[r²SCAN] Sr4Sn3O10 in I4/mmm: mass per unit volume = 6.06 g/cm³, decomposition energy (negative if stable) = 20 meV atom⁻¹, cohesive energy = 5.20 eV atom⁻¹
[r²SCAN] Cu3AsSeS3 in Cm: mass per unit volume = 4.84 g/cm³, decomposition energy (negative if stable) = 33 meV atom⁻¹, cohesive energy = 3.50 eV atom⁻¹
[r²SCAN] SrZnAl in C2/m: mass per unit volume = 4.08 g/cm³, decomposition energy (negative if stable) = 15 meV atom⁻¹, cohesive energy = 2.56 eV atom⁻¹, Fermi-level density of states = 0.53 per eV per atom
[r²SCAN] LaVO4 (lanthanum orthovanadate) in P2_1/c: mass per unit volume = 5.05 g/cm³, decomposition energy (negative if stable) = 10 meV atom⁻¹, cohesive energy = 6.59 eV atom⁻¹
[optB86b-vdW] Cu4ZrTe4 in I-42m: mass per unit volume = 6.39 g/cm³, decomposition energy (negative if stable) = 59 meV atom⁻¹
[r²SCAN] Ti5Os in Cmmm: mass per unit volume = 7.28 g/cm³, decomposition energy (negative if stable) = 30 meV atom⁻¹, cohesive energy = 5.52 eV atom⁻¹, Fermi-level density of states = 1.10 per eV per atom
[r²SCAN] Mn14FeGa in Cmmm: mass per unit volume = 6.51 g/cm³, decomposition energy (negative if stable) = 31 meV atom⁻¹, cohesive energy = 3.31 eV atom⁻¹, Fermi-level density of states = 0.65 per eV per atom
[r²SCAN] Hf5Au3 in P4/mmm: mass per unit volume = 15.35 g/cm³, decomposition energy (negative if stable) = 47 meV atom⁻¹, cohesive energy = 5.70 eV atom⁻¹, Fermi-level density of states = 0.62 per eV per atom
[r²SCAN] CoNiAs2 in P-3m1: mass per unit volume = 8.06 g/cm³, decomposition energy (negative if stable) = 43 meV atom⁻¹, cohesive energy = 4.00 eV atom⁻¹, Fermi-level density of states = 0.57 per eV per atom
[r²SCAN] OsSi15C16 in Cm: mass per unit volume = 3.96 g/cm³, decomposition energy (negative if stable) = 142 meV atom⁻¹, cohesive energy = 6.40 eV atom⁻¹
[r²SCAN] BaMg2GaSi in I4mm: mass per unit volume = 3.80 g/cm³, decomposition energy (negative if stable) = -7 meV atom⁻¹, cohesive energy = 3.00 eV atom⁻¹, Fermi-level density of states = 0.30 per eV per atom
[r²SCAN] Sm2C2Te in C2/c: mass per unit volume = 6.96 g/cm³, decomposition energy (negative if stable) = -63 meV atom⁻¹, Fermi-level density of states = 0.22 per eV per atom
[r²SCAN] Sm3Ru2Ga3 in Cmcm: mass per unit volume = 8.54 g/cm³, decomposition energy (negative if stable) = 0 meV atom⁻¹, Fermi-level density of states = 0.47 per eV per atom
[BEEF-vdW] Co3S4 (cobalt(II,III) sulfide) in Fd-3m: mass per unit volume = 4.78 g/cm³, decomposition energy (negative if stable) = -23 meV atom⁻¹ [measured: density = 4.8772 g/cm³ (linnaeite, spinel type, 298 K, X-ray diffraction)]
[r2SCAN+rVV10] Ag8Hg3Sn4TaSe16 in P1: mass per unit volume = 6.49 g/cm³, decomposition energy (negative if stable) = 90 meV atom⁻¹, cohesive energy = 3.16 eV atom⁻¹
[r²SCAN] B2 ScCo: mass per unit volume = 5.58 g/cm³, decomposition energy (negative if stable) = -78 meV atom⁻¹, cohesive energy = 4.67 eV atom⁻¹, Fermi-level density of states = 0.29 per eV per atom
[r²SCAN] ScW7Mo24 in Fm-3m: mass per unit volume = 11.94 g/cm³, decomposition energy (negative if stable) = 0 meV atom⁻¹, cohesive energy = 6.10 eV atom⁻¹, Fermi-level density of states = 0.39 per eV per atom
[r2SCAN+rVV10] BiInS3 in P2_1/m: mass per unit volume = 5.61 g/cm³, decomposition energy (negative if stable) = 29 meV atom⁻¹, cohesive energy = 3.48 eV atom⁻¹
[r2SCAN+rVV10] Hg7Cd8IrSe8S8 in P1: mass per unit volume = 6.60 g/cm³, decomposition energy (negative if stable) = 116 meV atom⁻¹, cohesive energy = 2.59 eV atom⁻¹, Fermi-level density of states = 0.02 per eV per atom
[r²SCAN] Mn2GaC MAX phase in P63/mmc: mass per unit volume = 7.05 g/cm³, decomposition energy (negative if stable) = -15 meV atom⁻¹, cohesive energy = 4.40 eV atom⁻¹, Fermi-level density of states = 0.39 per eV per atom [measured: density = 6.96 g/cm³ (theoretical density from lattice parameters)]
[r2SCAN+rVV10] GaSn2As in I-42d: mass per unit volume = 5.52 g/cm³, decomposition energy (negative if stable) = 156 meV atom⁻¹, cohesive energy = 3.32 eV atom⁻¹, Fermi-level density of states = 0.00 per eV per atom
[rev-vdW-DF2] HgAsI in P21/m: mass per unit volume = 6.93 g/cm³, decomposition energy (negative if stable) = 72 meV atom⁻¹
[r²SCAN] Sr3LaAl3TaO12 in Amm2: mass per unit volume = 6.19 g/cm³, decomposition energy (negative if stable) = 55 meV atom⁻¹, cohesive energy = 6.38 eV atom⁻¹, Fermi-level density of states = 0.26 per eV per atom
[r²SCAN] spodumene (LiAlSi2O6): mass per unit volume = 3.17 g/cm³, cohesive energy = 6.18 eV atom⁻¹ [measured: density = 3.1 g/cm³ (alpha spodumene)]